uncovered (0001) face of cobalt, adsorbed atomic Cl, surface coverage 1.19 nm⁻²
functional: r2SCAN on r2SCAN+rVV10 geometries
work function with the adsorbate: 5.00 eV

uncovered (110) face of molybdenum, adsorbed product of the step CCTBA → CO* + C11H10Co2O5* (CCTBA dissociates at its Co-C bond), surface coverage 0.89 nm⁻²
functional: r2SCAN on r2SCAN+rVV10 geometries
remark: the product may have lower forms
work function with the adsorbate: 4.48 eV

Ir(111), with a quarter layer of O in fcc hollows (2×2), intact adsorbed (1,3-cyclohexadiene)(methylcyclopentadienyl)iridium, coverage 0.98 per nm²
functional: r2SCAN on r2SCAN+rVV10 geometries
remark: partly dissociated, with a bond stretched by over 18%; a bond of the surface opens
work function with the adsorbate: 4.00 eV

ruthenium (0001) bearing a complete H adlayer in the fcc positions, intact adsorbed HfI4, surface coverage 0.99 nm⁻²
functional: r2SCAN on r2SCAN+rVV10 geometries
work function with the adsorbate: 4.93 eV

bare Ta(110), reacted SiF4 (split into F3Si (on Ta) and F (on Ta)), coverage 0.81 per nm²
functional: r2SCAN on r2SCAN+rVV10 geometries
remark: other products may be lower
work function with the adsorbate: 5.02 eV

uncovered (100) face of copper, intact adsorbed NH2, surface coverage 0.99 nm⁻²
functional: r2SCAN on r2SCAN+rVV10 geometries
work function with the adsorbate: 4.30 eV

uncovered (111) face of platinum, reacted AlEt3 (split into C2H5Al (on Pt) and 2 × C2H5 (on Pt)), surface coverage 0.94 nm⁻²
functional: r2SCAN on r2SCAN+rVV10 geometries
remark: other products may be lower
work function with the adsorbate: 4.69 eV

bare Ni(111), adsorbed product of the step MoO2Cl2 → MoO2Cl* + Cl*, coverage 1.20 per nm²
functional: r2SCAN on r2SCAN+rVV10 geometries
remark: the product may have lower forms
work function with the adsorbate: 5.29 eV

TiN(111), with a full layer of NH in the places of the next N, adsorbed product of the step N-H* + Ta(NMe2)5 → N-Ta(NMe2)4* + HNMe2, coverage 1.08 per nm²
functional: r2SCAN on r2SCAN+rVV10 geometries
remark: an idealized termination; the product may have lower forms
work function with the adsorbate: 2.89 eV

pristine (001) facet of C54-type TiSi2, reacted PCl3 (split into P (on Si and Ti) and 3 × Cl (on Ti)), surface coverage 0.64 nm⁻²
functional: r2SCAN on r2SCAN+rVV10 geometries
remark: the thin slab distorts; the surface is metastable, as it has a lower form; other products may be lower
work function with the adsorbate: 4.83 eV

uncovered (111) face of palladium, reacted SiH3(NiPr2) (split into C6H14NSi (on Pd) and 3 × H (on Pd)), surface coverage 0.95 nm⁻²
functional: r2SCAN on r2SCAN+rVV10 geometries
remark: other products may be lower
work function with the adsorbate: 4.14 eV

uncovered (110) face of tungsten, reacted WOCl4 (split into ClOW (on W) and 3 × Cl (on W)), surface coverage 0.88 nm⁻²
functional: r2SCAN on r2SCAN+rVV10 geometries
remark: other products may be lower
work function with the adsorbate: 4.43 eV